| Compound | Symmetry | Method | Formation energy per atom [eV atom⁻¹] |
|---|---|---|---|
| WMo2O6 | P42/mnm | r2SCAN+U | -2.10 |
| GaAlP2 | Pmc21, No. 26 | r²SCAN | -0.62 |
| Ta3Nb3V2Ir8Ge8 | Pm, No. 6 | r²SCAN | -0.52 |
| Mn2SnTe4 | Pnma | r2SCAN+rVV10 | -0.36 |